Simulation summary

crystal & functional & remark & result \\
\hline
film of MoO$_{3}$(100) on RuGa$_{2}$(001) & r2SCAN+rVV10 with HSE06 band edges & - & valence band lineup (MoO$_{3}$ measured from RuGa$_{2}$) -3.68 eV; conduction band lineup (MoO$_{3}$ measured from RuGa$_{2}$) -1.06 eV \\
WSe$_{2}$ monolayer covered by AlF$_{3}$(11-20) & r2SCAN+rVV10 & an idealized interface; this method failed its lab check & high-frequency (clamped-ion) inverse interface capacitance 16.7 m²/F; EOT increase with ions held fixed 5.8 angstrom \\
AlN(000-1) with a ZrNi$_{3}$ overlayer & r²SCAN & - & interfacial energy 1.94 J m⁻² \\
R-3m GaGeTe(0001) on P42/nmc Zn3P2(101) & r2SCAN+rVV10 & - & work of separation per unit area 0.39 J m⁻²; minimum distance across the interface d$_{min}$ 2.80 angstrom; interface dipole potential step ΔV -0.70 eV \\